Computed values

| formula | symmetry | functional | result |
|---|---|---|---|
| Ta2Pt | Fmmm | r²SCAN | 11 component of the elastic stiffness tensor in Voigt notation 255 GPa; 12 component of the elastic stiffness tensor in Voigt notation 248 GPa; 13 component of the elastic stiffness tensor in Voigt notation 195 GPa; 22 component of the elastic stiffness tensor in Voigt notation 290 GPa; 23 component of the elastic stiffness tensor in Voigt notation 168 GPa; 33 component of the elastic stiffness tensor in Voigt notation 402 GPa |
| Ag2KRb3Sb2 | Pm, #6 | r2SCAN+rVV10 | 46 component of the elastic stiffness tensor in Voigt notation 5.1 GPa |
| Ge2IrTb | Immm, #71 | r²SCAN | 11 component of the elastic stiffness tensor in Voigt notation 218 GPa; 12 component of the elastic stiffness tensor in Voigt notation 63.4 GPa; 13 component of the elastic stiffness tensor in Voigt notation 109 GPa; 22 component of the elastic stiffness tensor in Voigt notation 276 GPa; 23 component of the elastic stiffness tensor in Voigt notation 85.8 GPa; 33 component of the elastic stiffness tensor in Voigt notation 205 GPa |
| barium hexafluorohafnate | Cmme, #67 | r²SCAN | 11 component of the elastic stiffness tensor in Voigt notation 166 GPa; 12 component of the elastic stiffness tensor in Voigt notation 44.6 GPa; 13 component of the elastic stiffness tensor in Voigt notation 15.2 GPa; 22 component of the elastic stiffness tensor in Voigt notation 141 GPa; 23 component of the elastic stiffness tensor in Voigt notation 88.6 GPa; 33 component of the elastic stiffness tensor in Voigt notation 83.5 GPa |
| MoTa6V | I4/mmm, #139 | r²SCAN | 11 component of the elastic stiffness tensor in Voigt notation 308 GPa; 12 component of the elastic stiffness tensor in Voigt notation 157 GPa; 13 component of the elastic stiffness tensor in Voigt notation 144 GPa; 33 component of the elastic stiffness tensor in Voigt notation 290 GPa; 44 component of the elastic stiffness tensor in Voigt notation 74.7 GPa; 66 component of the elastic stiffness tensor in Voigt notation 64.3 GPa |
| Fe2As3P | Pm | r²SCAN | 11 component of the elastic stiffness tensor in Voigt notation 358 GPa; 12 component of the elastic stiffness tensor in Voigt notation 104 GPa; 13 component of the elastic stiffness tensor in Voigt notation 72.3 GPa; 22 component of the elastic stiffness tensor in Voigt notation 275 GPa; 23 component of the elastic stiffness tensor in Voigt notation 32.7 GPa; 33 component of the elastic stiffness tensor in Voigt notation 389 GPa |
| V8Mo3 | C2/m | r²SCAN | 44 component of the elastic stiffness tensor in Voigt notation 54.4 GPa; 55 component of the elastic stiffness tensor in Voigt notation 74.0 GPa; 66 component of the elastic stiffness tensor in Voigt notation 47.1 GPa; 15 component of the elastic stiffness tensor in Voigt notation 5.4 GPa; 25 component of the elastic stiffness tensor in Voigt notation -27.3 GPa; 35 component of the elastic stiffness tensor in Voigt notation 18.2 GPa |
| C4H6CdClN3O3S | P-1, #2 | r2SCAN+rVV10 | 24 component of the elastic stiffness tensor in Voigt notation -0.2 GPa; 25 component of the elastic stiffness tensor in Voigt notation 2.8 GPa; 26 component of the elastic stiffness tensor in Voigt notation -1.8 GPa; 34 component of the elastic stiffness tensor in Voigt notation -3.4 GPa; 35 component of the elastic stiffness tensor in Voigt notation 10.6 GPa; 36 component of the elastic stiffness tensor in Voigt notation -4.5 GPa |
| rubidium lithium molybdate | Cc, #9 | r²SCAN | 44 component of the elastic stiffness tensor in Voigt notation 15.0 GPa; 55 component of the elastic stiffness tensor in Voigt notation 16.3 GPa; 66 component of the elastic stiffness tensor in Voigt notation 12.3 GPa; 15 component of the elastic stiffness tensor in Voigt notation -4.4 GPa; 25 component of the elastic stiffness tensor in Voigt notation -1.0 GPa; 35 component of the elastic stiffness tensor in Voigt notation -4.8 GPa |
| AgIr3Sc4 | P4/mmm, #123 | r²SCAN | 11 component of the elastic stiffness tensor in Voigt notation 249 GPa; 12 component of the elastic stiffness tensor in Voigt notation 88.1 GPa; 13 component of the elastic stiffness tensor in Voigt notation 99.0 GPa; 33 component of the elastic stiffness tensor in Voigt notation 187 GPa; 44 component of the elastic stiffness tensor in Voigt notation 70.1 GPa; 66 component of the elastic stiffness tensor in Voigt notation 61.2 GPa |
| Ti2TaSi6 | C222 | r²SCAN | 11 component of the elastic stiffness tensor in Voigt notation 359 GPa; 12 component of the elastic stiffness tensor in Voigt notation 56.6 GPa; 13 component of the elastic stiffness tensor in Voigt notation 59.7 GPa; 22 component of the elastic stiffness tensor in Voigt notation 368 GPa; 23 component of the elastic stiffness tensor in Voigt notation 49.4 GPa; 33 component of the elastic stiffness tensor in Voigt notation 449 GPa |
| Zr3CoBi | P21/m | r²SCAN | 44 component of the elastic stiffness tensor in Voigt notation 39.6 GPa; 55 component of the elastic stiffness tensor in Voigt notation 51.2 GPa; 66 component of the elastic stiffness tensor in Voigt notation 59.7 GPa; 15 component of the elastic stiffness tensor in Voigt notation -9.2 GPa; 25 component of the elastic stiffness tensor in Voigt notation 5.4 GPa; 35 component of the elastic stiffness tensor in Voigt notation -8.3 GPa |
| InO10U3 | P-1, #2 | r2SCAN+U | 11 component of the elastic stiffness tensor in Voigt notation 160 GPa; 12 component of the elastic stiffness tensor in Voigt notation 107 GPa; 13 component of the elastic stiffness tensor in Voigt notation 89.5 GPa; 22 component of the elastic stiffness tensor in Voigt notation 202 GPa; 23 component of the elastic stiffness tensor in Voigt notation 105 GPa; 33 component of the elastic stiffness tensor in Voigt notation 201 GPa |
| Ge2Sn2Y5 | Cmce, #64 | r²SCAN | 44 component of the elastic stiffness tensor in Voigt notation 28.9 GPa; 55 component of the elastic stiffness tensor in Voigt notation 41.9 GPa |
| Ca4GaNi4 | C2/m, #12 | r²SCAN | 46 component of the elastic stiffness tensor in Voigt notation -2.9 GPa |
| antimony selenide | C2/m, #12 | r2SCAN+rVV10 | 46 component of the elastic stiffness tensor in Voigt notation 4.0 GPa |